{"formula": "TiMoGe2Si2", "sg": "Amm2", "xc": "PBEsol", "cell volume per atom [Å³ per atom]": 14.3}
{"formula": "PbCl2", "sg": "P21/m", "case": "+1.5% biaxial strain in the (100) plane", "xc": "DSH", "theoretical direct gap Eg,dir [eV]": 5.724, "experiment": "unstrained PbCl2 (orthorhombic, Pnma): band gap 4.86 eV (5 K, from n=1 and n=2 excitons, assumed hydrogenic, exciton series)"}
{"formula": "BiScF6", "sg": "R-3", "xc": "PBEsol", "cell volume per atom [Å³ per atom]": 19.0}
{"formula": "Sr5SeS3Te", "sg": "Cm", "xc": "PBEsol", "cell volume per atom [Å³ per atom]": 29.1}
{"formula": "K2MgH3F", "sg": "Immm", "case": "under 4.5 GPa", "xc": "PBEsol", "static dielectric constant κ": 6.4}
{"formula": "HfZrN2Se", "sg": "C2/m", "xc": "SOGGA11", "cell volume per atom [Å³ per atom]": 14.9}
{"formula": "Li2H4O2BrI", "sg": "Pmm2", "case": "+0.5% [001] uniaxial strain", "xc": "PBEsol", "lowest zone-centre optic mode frequency (negative when imaginary) [1/cm]": 45.62, "direction-averaged optical dielectric constant": 3.287, "static refractive index n(0) averaged over directions": 1.813}
{"formula": "B4PAs2Sb", "sg": "Pmm2", "case": "+1% biaxial strain in the (100) plane, other dimensions held", "xc": "r2SCAN", "E(ε) − E(0) [meV/atom]": 3.087, "mean in-plane stress σ∥ (positive = tensile) [GPa]": 3.513}